DFT results

When a (101) slab of Ni₂O₅P in No. 141 (O termination above 3 Ni and, on the other side, O termination above 3 O) is calculated with DFT-r2SCAN, the average surface energy of the two slab faces is 1.68 J/m2 and the mean direction-averaged surface stress (tensile positive) is 1.9 N/m.
We ran DFT-r2SCAN on a (111) slab of InCu₄Mg in No. 216 (3 Cu termination above In and, on the other side, Mg termination above Cu) and found that its average surface energy of the two slab faces is 1.35 J/m2 and its mean direction-averaged surface stress (tensile positive) is 0.3 N/m.
We ran DFT-r2SCAN on a (20-1) slab of Mo₅Ta in No. 12 (TaMo₂ termination above 3 Mo and, on the other side, 3 Mo termination above TaMo₂) and found that its average surface energy of the two slab faces is 3.03 J/m2 and its mean direction-averaged surface stress (tensile positive) is 3.3 N/m.
When a (111) slab of L21 AlHfCo₂ (Hf termination above Co and, on the other side, Co termination above Al) is calculated with DFT-r2SCAN, the average surface energy of the two slab faces is 2.71 J/m2 and the mean direction-averaged surface stress (tensile positive) is 3.2 N/m.